DFT results

We ran r2SCAN meta-GGA on Pt6Pd6Sr (space group Immm, #71) and found that its formation energy per atom is -0.24 eV per atom.

We ran r2SCAN meta-GGA on ZnHf4C2Sb (space group P-6m2, #187) and found that its plasma frequency is 4.07 eV, its Fermi-surface rms average of vF is 4.72 ×10⁵ m/s, its resistivity–mean free path product (ρλ) is 16.0 ×10⁻¹⁶ Ω m², its minimum unscreened plasma frequency is 2.13 eV, its maximum plasma energy ħω_p is 4.75 eV and its ρ × λ (best axis) is 12.4 ×10⁻¹⁶ Ω m².

When ZnPd12La4 (space group Im-3m, #229) is calculated with r2SCAN meta-GGA, the formation energy per atom is -0.84 eV per atom.

We ran r2SCAN+rVV10 on Na2AgCuCl4 (space group Pmn21) and found that its principal component of the electric field gradient at the copper site is 7.14 ×10²¹ V/m², its ηQ(Cu) is 0.32, its magnitude of the Cu quadrupole coupling constant is 38.0 MHz and its maximum copper nuclear quadrupole resonance (NQR) frequency is 19.3 MHz.

When Li3UO4 (space group I4/mmm) is calculated with r2SCAN+U shifted to the HSE06 gap, the long-wavelength limit of the optical refractive index n∞ is 1.95, the high-frequency dielectric constant ε∞ is 3.79, the n at 589 nm is 1.98, the long-wavelength birefringence is 0.111, the birefringence at 589 nm is 0.114 and the Abbe number Vd is 38.

We ran r2SCAN meta-GGA on PtFeZr4 (space group P4/mcc, #124) and found that its saturation magnetization is 0.16 T and its spin polarization at the Fermi level is -31 %.

We ran r2SCAN meta-GGA on Ga8Fe4Sc (space group I4/mmm, #139) and found that its bulk modulus is 106 GPa.

We ran r2SCAN+rVV10 on C10H10LiNO3 (space group C2, #5) and found that its ΔE_hull is 158 meV atom⁻¹, its atomization energy per atom is 5.01 eV per atom and its crystallographic density Dx is 1.46 g/cm^3.

When InNiSm (space group P-62m, #189) is calculated with r2SCAN meta-GGA, the imaginary part of the dielectric constant due to interband transitions at 3 eV is 13 and the imaginary part of the dielectric constant due to interband transitions at 5 eV is 6.2.

We ran r2SCAN meta-GGA on Au2Ca2Ba (space group I4/mmm, #139) and found that its N(EF) is 0.57 per eV per atom.

We ran r2SCAN meta-GGA on La2MnNi3Ge4 (space group P-4m2) (remark: metallic, and in good metals electrons carry most of the heat) and found that its Pugh ratio (K/G) is 1.94, its longitudinal sound velocity vL is 4.93 km/s, its transverse sound velocity is 2.72 km/s, its average elastic wave velocity vm is 3.03 km/s, its characteristic Debye temperature Θ is 347 K and its theoretical minimum κL is 0.85 W m⁻¹ K⁻¹.

We ran r2SCAN meta-GGA on BiTeO4 (space group C2/c, #15) and found that its small-sphere absorption in water over the 400–700 nm range is 5.0 μm²/μm³ and its small-sphere absorption in water over the 700–1350 nm range is 16 μm²/μm³.

We ran r2SCAN meta-GGA on cadmium hexafluorozirconate (space group Fm-3m, #225) and found that its shortest Zr–F bond length is 2.01 angstrom and its shortest Cd–F bond length is 2.22 angstrom.

When YTbO2Te (space group P21/m, #11) is calculated with r2SCAN shifted to the HSE06 gap, the long-wavelength limit of the optical refractive index n∞ is 2.36, the high-frequency dielectric constant ε∞ is 5.58, the n at 589 nm is 2.49, the long-wavelength birefringence is 0.129, the birefringence at 589 nm is 0.173 and the Abbe number Vd is 14.

We ran r2SCAN+U on CoCrSbO6 (space group P42nm) and found that its in-plane electron effective mass m*ab is 5.9 m₀.

We ran r2SCAN meta-GGA on Cu9LaSr2 (space group R-3m, #166) and found that its magnitude of the La quadrupole coupling constant is 73.4 MHz and its maximum lanthanum nuclear quadrupole resonance (NQR) frequency is 15.7 MHz.

We ran r2SCAN+rVV10 on MoW2NbS8 (space group Pmm2, #25) and found that its R at λ = 450 nm is 41 %, its R at λ = 550 nm is 35 %, its R at λ = 633 nm is 33 % and its R at λ = 650 nm is 32 %.

When Sn2PtMg6 (space group Immm, #71) is calculated with r2SCAN meta-GGA, the atomic volume is 24.0 Å³/atom.

When SbAsP2 (space group Cm) is calculated with HSE06 hybrid DFT, the calculated band gap Eg is 0.41 eV.

We ran r2SCAN+rVV10 on cesium strontium iodide (space group Cmcm, #63) and found that its atomic volume is 46.5 Å³/atom.

When tetragonal La-4310 is calculated with r2SCAN+U, the ρλ product along the least favorable axis is 575 ×10⁻¹⁶ Ω m² and the charge-current spin polarization Pj is 100 %.

When Cu2Ca2As3 (space group Cmcm, #63) is calculated with r2SCAN meta-GGA, the mean Bader effective charge QB of Ca is 1.41 e, the mean Bader effective charge QB of Cu is 0.06 e and the mean Bader effective charge QB of As is -0.98 e.

When SrMn3Br8 (space group R-3m) is calculated with r2SCAN+U+rVV10, the total magnetic moment per atom is 0.00 Bohr magnetons per atom.

We ran r2SCAN+rVV10 on NbTiTe4 (space group P2/m, #10) and found that its imaginary part of the dielectric constant due to interband transitions at 0.5 eV is 33, its imaginary part of the dielectric constant due to interband transitions at 0.75 eV is 22, its imaginary part of the dielectric constant due to interband transitions at 1 eV is 18, its imaginary part of the dielectric constant due to interband transitions at 1.25 eV is 14, its imaginary part of the dielectric constant due to interband transitions at 1.5 eV is 12 and its imaginary part of the dielectric constant due to interband transitions at 2 eV is 6.7.